Simulation summary

Within PBE+D3(BJ), NbMo3S3Se2Te3 in Pm (+0.75% uniaxial strain along [100]) is found to have a longest distance from Se to its first shell of neighbours of 2.549 Å and a mean transverse strain of -0.127 %.
Within DFT-r2SCAN, PbCd2SeTe2 in Imm2 (at a pressure of 2 GPa) is found to have a longest distance from Se to its first shell of neighbours of 2.911 Å and a change in volume of -4.666 %.
Within DFT-PBEsol, In4Te2SeS in Fmm2 is found to have a longest distance from Se to its first shell of neighbours of 2.637 Å.
alpha-germanium monoselenide (uniaxially strained by +1.5% along [001]) was studied in r2SCAN+rVV10, where its longest distance from Se to its first shell of neighbours equals 2.558 Å and its mean transverse strain equals -0.359 %.
Within DFT-PBEsol, diphosphorus pentaselenide (P2Se5) in Fdd2 (+1.2% (100) biaxial strain) is found to have a longest distance from Se to its first shell of neighbours of 2.352 Å and a strain normal to the (100) plane of -0.473 %.
TiSe in Pnma was studied in DFT-PBEsol, where its longest distance from Se to its first shell of neighbours equals 2.713 Å.
Within DFT-PBE, Hg3Zn5Se8 in Pm (-1% (001) biaxial strain) is found to have a longest distance from Se to its first shell of neighbours of 2.687 Å and a strain normal to the (001) plane of 0.718 %.
Pb3CdSe4 in C2/m (-1.5% biaxial strain in the (100) plane) was studied in DFT-r2SCAN, where its longest distance from Se to its first shell of neighbours equals 3.141 Å and its strain normal to the (100) plane equals 1.611 %.
Cd6S3Se2Te in Cm (uniaxially strained by -0.5% along [001]) was studied in DFT-PBEsol, where its longest distance from Se to its first shell of neighbours equals 2.654 Å and its mean transverse strain equals 0.192 %.
Within PBE+D3(BJ), antimony(III) selenide (Sb2Se3) in Pnma is found to have a longest distance from Se to its first shell of neighbours of 2.790 Å.
Zr5Te2Se2 in C2/m (+2% (100) biaxial strain) was studied in DFT (LDA), where its longest distance from Se to its first shell of neighbours equals 2.820 Å and its strain normal to the (100) plane equals -1.689 %.
PbGe3Se4 in Cm (-2% (010) biaxial strain) was studied in DFT-PBEsol, where its longest distance from Se to its first shell of neighbours equals 3.029 Å and its strain normal to the (010) plane equals 1.097 %.